[r2SCAN meta-GGA] amorphous-phase InGaZnO4, O atom (bonded to 1 In, 1 Ga and 2 Zn; 3.76 Å from the defect) at an O vacancy holding two H (charge +2; as one H on metal and a hydroxyl; the missing O was bonded to 2 In, 1 Ga and 1 Zn; nearest metals In at 2.0 Å, Zn at 2.1 Å, Ga at 2.3 Å, In at 2.8 Å and Zn at 3.2 Å) (remark: such values missed their lab check; a learned potential made the glass): ¹⁷O NMR quadrupolar coupling parameter C_Q = -2.87 MHz, EFG asymmetry parameter η = 0.75